Relaxed structures from a DFT study of MoBr4 adsorbed on Si-terminated Mo3Si(110) precovered with 7.4 Br per nm²

They can include metastable forms and reference structures, such as a clean host or a free molecule. Learned potentials proposed many of the starting structures, and made any amorphous part.

A slab (Br14Mo49Si24, net moment 2 μB), relaxed in rev-vdW-DF2 with the first 32 atoms held:
87
Lattice="11.9807 0 0 -3.9936 11.2955 0 0 0 27.5" pbc="T T F"
Si 5.99 0 6
Si 9.984 1.412 6
Si 1.997 2.824 6
Si 5.99 4.236 6
Si -1.997 5.648 6
Si 1.997 7.06 6
Si 5.99 8.472 6
Si -1.997 9.884 6
Mo 0.499 0.706 6.865
Mo 3.494 0.706 6.865
Mo -0.499 3.53 6.865
Mo 8.486 3.53 6.865
Mo 4.493 6.354 6.865
Mo 7.488 6.354 6.865
Mo 0.499 9.178 6.865
Mo 3.494 9.178 6.865
Mo 7.987 0.706 7.729
Mo 5.99 2.118 7.729
Mo 3.994 3.53 7.729
Mo 1.997 4.942 7.729
Mo 0 6.354 7.729
Mo -1.997 7.766 7.729
Mo 7.987 9.178 7.729
Mo 5.99 10.589 7.729
Mo 1.498 2.118 8.594
Mo 10.483 2.118 8.594
Mo 6.489 4.942 8.594
Mo 9.485 4.942 8.594
Mo 2.496 7.766 8.594
Mo 5.491 7.766 8.594
Mo -1.498 10.589 8.594
Mo 1.498 10.589 8.594
Si 4.009 1.42 9.437
Si 7.984 2.818 9.422
Si -0.014 4.249 9.421
Si 3.986 5.639 9.44
Si 7.989 7.051 9.442
Si -0.01 8.475 9.43
Si 4.002 9.886 9.429
Si -3.978 11.288 9.437
Mo 9.438 0.614 10.323
Mo 6.548 0.771 10.317
Mo 5.451 3.474 10.333
Mo 2.545 3.591 10.324
Mo 1.426 6.284 10.313
Mo 6.569 9.25 10.333
Mo -1.453 6.478 10.368
Mo -2.555 9.061 10.37
Mo 2.009 0.739 11.104
Mo 0.017 2.131 11.137
Mo 9.982 3.517 11.066
Mo 3.997 7.764 11.071
Mo 1.995 9.174 11.143
Mo -0.004 10.588 11.111
Mo 7.975 4.931 11.153
Mo 5.986 6.337 11.158
Mo 7.586 2.276 12.048
Mo 0.419 4.761 12.029
Mo 4.397 2.013 12.071
Mo 3.598 5.024 12.062
Mo 4.358 10.434 12.088
Mo 7.587 10.796 12.08
Mo 8.318 7.509 12.247
Mo -0.323 8.028 12.238
Si 6.045 0.028 12.707
Si 9.98 1.389 12.688
Si 9.983 5.6 12.666
Si 2.008 7.036 12.663
Si 5.972 8.463 12.668
Si -1.986 9.929 12.67
Si 2.058 2.874 12.855
Si 5.941 4.164 12.867
Br -0.758 4.848 14.514
Br -3.25 10.657 14.532
Br 4.854 0.837 14.589
Br 8.686 2.084 14.588
Br 3.057 6.195 14.575
Br 4.987 9.466 14.592
Br 8.275 7.306 14.759
Br -0.187 8.277 14.756
Br 1.848 2.654 15.149
Br 6.119 4.469 15.137
Br 2.356 9.84 17.264
Br 5.08 7.153 17.779
Br 1.297 6.163 17.993
Mo 2.907 7.854 18.462
Br 2.932 8.324 20.795

A slab (Br14Mo49Si24), relaxed in rev-vdW-DF2 with the first 32 atoms held:
87
Lattice="11.9807 0 0 -3.9936 11.2955 0 0 0 27.5" pbc="T T F"
Si 5.99 0 6
Si 9.984 1.412 6
Si 1.997 2.824 6
Si 5.99 4.236 6
Si -1.997 5.648 6
Si 1.997 7.06 6
Si 5.99 8.472 6
Si -1.997 9.884 6
Mo 0.499 0.706 6.865
Mo 3.494 0.706 6.865
Mo -0.499 3.53 6.865
Mo 8.486 3.53 6.865
Mo 4.493 6.354 6.865
Mo 7.488 6.354 6.865
Mo 0.499 9.178 6.865
Mo 3.494 9.178 6.865
Mo 7.987 0.706 7.729
Mo 5.99 2.118 7.729
Mo 3.994 3.53 7.729
Mo 1.997 4.942 7.729
Mo 0 6.354 7.729
Mo -1.997 7.766 7.729
Mo 7.987 9.178 7.729
Mo 5.99 10.589 7.729
Mo 1.498 2.118 8.594
Mo 10.483 2.118 8.594
Mo 6.489 4.942 8.594
Mo 9.485 4.942 8.594
Mo 2.496 7.766 8.594
Mo 5.491 7.766 8.594
Mo -1.498 10.589 8.594
Mo 1.498 10.589 8.594
Si 4.004 1.392 9.394
Si 7.979 2.812 9.42
Si 0.005 4.254 9.432
Si 3.979 5.65 9.449
Si 0.014 8.475 9.427
Si 7.954 11.266 9.43
Si 7.988 7.073 9.46
Si 3.98 9.851 9.476
Mo 9.406 0.595 10.346
Mo 5.423 3.422 10.254
Mo 2.538 3.599 10.342
Mo -1.408 6.448 10.286
Mo -2.549 9.146 10.323
Mo 6.591 0.759 10.357
Mo 1.465 6.282 10.365
Mo 6.489 9.214 10.436
Mo 0.023 2.125 11.046
Mo 2.018 0.725 11.09
Mo 9.97 3.477 11.082
Mo 7.996 4.934 11.118
Mo 5.948 6.313 11.107
Mo 1.977 9.162 11.143
Mo -0.002 10.58 11.074
Mo 3.955 7.704 11.187
Mo 4.37 1.929 12.042
Mo 8.452 7.706 12.109
Mo -0.473 7.985 12.149
Mo 7.634 10.785 12.075
Mo 7.683 2.333 12.17
Mo 0.445 4.71 12.233
Mo 3.481 4.969 12.293
Mo 4.382 10.466 12.31
Si -1.924 5.59 12.523
Si 5.843 3.968 12.607
Si 9.995 1.431 12.669
Si 2.036 2.737 12.739
Si 2.006 11.267 12.673
Si 1.825 6.837 12.836
Si -1.934 10.073 12.797
Br 7.003 5.984 13.573
Br 4.574 8.143 13.619
Si 6.861 9.053 13.566
Br -2.025 7.218 14.33
Br 1.122 8.579 14.373
Br 11.33 0.879 14.499
Br 4.934 1.08 14.498
Mo 1.904 4.596 14.499
Br 7.949 2.966 14.686
Br -0.599 4.227 14.66
Br 4.373 4.921 14.882
Br 4.127 10.943 14.866
Br -1.773 10.396 15.073
Br 6.991 8.788 15.827
Br 2.119 2.589 16.045
Br 1.634 6.075 16.524

A slab (Br14Mo49Si24, net moment 2 μB), relaxed in rev-vdW-DF2 with the first 32 atoms held:
87
Lattice="11.9807 0 0 -3.9936 11.2955 0 0 0 27.5" pbc="T T F"
Si 5.99 0 6
Si 9.984 1.412 6
Si 1.997 2.824 6
Si 5.99 4.236 6
Si -1.997 5.648 6
Si 1.997 7.06 6
Si 5.99 8.472 6
Si -1.997 9.884 6
Mo 0.499 0.706 6.865
Mo 3.494 0.706 6.865
Mo -0.499 3.53 6.865
Mo 8.486 3.53 6.865
Mo 4.493 6.354 6.865
Mo 7.488 6.354 6.865
Mo 0.499 9.178 6.865
Mo 3.494 9.178 6.865
Mo 7.987 0.706 7.729
Mo 5.99 2.118 7.729
Mo 3.994 3.53 7.729
Mo 1.997 4.942 7.729
Mo 0 6.354 7.729
Mo -1.997 7.766 7.729
Mo 7.987 9.178 7.729
Mo 5.99 10.589 7.729
Mo 1.498 2.118 8.594
Mo 10.483 2.118 8.594
Mo 6.489 4.942 8.594
Mo 9.485 4.942 8.594
Mo 2.496 7.766 8.594
Mo 5.491 7.766 8.594
Mo -1.498 10.589 8.594
Mo 1.498 10.589 8.594
Si 4.006 1.422 9.439
Si 7.975 2.813 9.438
Si -0.009 4.249 9.423
Si 3.987 5.651 9.424
Si 7.992 7.049 9.443
Si -0.004 8.483 9.443
Si 4.001 9.881 9.424
Si -3.984 11.282 9.425
Mo 9.432 0.62 10.31
Mo 6.521 0.764 10.334
Mo 5.46 3.472 10.333
Mo 2.549 3.615 10.309
Mo 1.414 6.285 10.329
Mo 6.574 9.248 10.33
Mo -1.446 6.475 10.365
Mo -2.547 9.058 10.367
Mo 2.004 0.718 11.068
Mo 0 2.117 11.123
Mo 9.976 3.517 11.066
Mo 3.994 7.766 11.069
Mo 7.975 4.933 11.158
Mo 5.989 6.342 11.156
Mo 1.998 9.19 11.156
Mo 0.011 10.598 11.159
Mo 3.623 5.079 12.037
Mo 4.364 10.453 12.039
Mo 4.432 1.997 12.074
Mo 7.548 2.239 12.074
Mo 0.4 4.726 12.071
Mo 7.589 10.803 12.08
Mo 8.327 7.517 12.252
Mo -0.34 8.016 12.252
Si 9.961 1.376 12.687
Si 2.021 2.859 12.687
Si 9.982 5.598 12.665
Si 2.012 7.056 12.663
Si 5.976 8.476 12.665
Si -1.998 9.934 12.673
Si 6.029 0.067 12.868
Si 5.952 4.169 12.867
Br -0.731 4.799 14.52
Br -3.259 10.727 14.545
Br 3.225 2.131 14.6
Br 8.761 2.113 14.597
Br 3.023 6.099 14.569
Br 4.963 9.428 14.573
Br 8.258 7.353 14.762
Br -0.267 8.165 14.762
Br 6.165 4.484 15.134
Br 1.817 11.043 15.131
Br 0.067 2.116 17.085
Br 9.143 4.652 17.687
Br 0.883 5.838 17.936
Mo -0.627 4.037 18.329
Br -0.609 3.487 20.646

A slab (Br14Mo49Si24), relaxed in rev-vdW-DF2 with the first 32 atoms held:
87
Lattice="11.9807 0 0 -3.9936 11.2955 0 0 0 27.5" pbc="T T F"
Si 5.99 0 6
Si 9.984 1.412 6
Si 1.997 2.824 6
Si 5.99 4.236 6
Si -1.997 5.648 6
Si 1.997 7.06 6
Si 5.99 8.472 6
Si -1.997 9.884 6
Mo 0.499 0.706 6.865
Mo 3.494 0.706 6.865
Mo -0.499 3.53 6.865
Mo 8.486 3.53 6.865
Mo 4.493 6.354 6.865
Mo 7.488 6.354 6.865
Mo 0.499 9.178 6.865
Mo 3.494 9.178 6.865
Mo 7.987 0.706 7.729
Mo 5.99 2.118 7.729
Mo 3.994 3.53 7.729
Mo 1.997 4.942 7.729
Mo 0 6.354 7.729
Mo -1.997 7.766 7.729
Mo 7.987 9.178 7.729
Mo 5.99 10.589 7.729
Mo 1.498 2.118 8.594
Mo 10.483 2.118 8.594
Mo 6.489 4.942 8.594
Mo 9.485 4.942 8.594
Mo 2.496 7.766 8.594
Mo 5.491 7.766 8.594
Mo -1.498 10.589 8.594
Mo 1.498 10.589 8.594
Si 3.999 1.421 9.401
Si 7.976 2.801 9.413
Si 7.998 7.059 9.406
Si 0.022 8.474 9.434
Si 7.971 11.289 9.423
Si 0 4.252 9.452
Si 3.991 5.664 9.47
Si 3.992 9.881 9.484
Mo 6.546 0.752 10.325
Mo 5.42 3.46 10.313
Mo 2.517 3.624 10.343
Mo -1.411 6.427 10.331
Mo -2.549 9.1 10.29
Mo 6.508 9.241 10.327
Mo 9.446 0.641 10.354
Mo 1.446 6.283 10.386
Mo 1.994 0.719 11.046
Mo 7.973 4.928 11.034
Mo 0.015 2.131 11.123
Mo 9.96 3.498 11.122
Mo 5.989 6.368 11.137
Mo 0.002 10.596 11.116
Mo 4.036 7.765 11.204
Mo 1.992 9.22 11.18
Mo 4.361 1.914 12.006
Mo 7.626 2.231 12.045
Mo 8.355 7.603 11.987
Mo 7.563 10.728 12.026
Mo -0.427 8.008 12.122
Mo 3.517 4.999 12.237
Mo 0.349 4.715 12.304
Mo 4.444 10.532 12.278
Si 6.077 4.204 12.629
Si 9.9 5.609 12.609
Si -2.03 9.933 12.638
Si 10.064 1.449 12.844
Si 2.001 2.831 12.765
Si 1.74 6.794 12.797
Si 5.97 0.154 12.85
Si 6.17 8.52 12.862
Br 3.134 8.595 13.597
Br 3.314 1.696 14.407
Br 8.647 6.49 14.419
Br 7.28 3.118 14.543
Br -3.26 10.535 14.545
Mo 2.023 5.026 14.553
Br -0.448 8.342 14.617
Br 4.532 4.986 14.736
Br -0.424 5.065 14.818
Br 4.737 11.029 14.773
Br 10.806 2.046 14.952
Br 5.985 8.046 15.142
Br 1.559 11.049 15.122
Br 2.2 6.931 16.235
Br 1.847 3.564 16.651
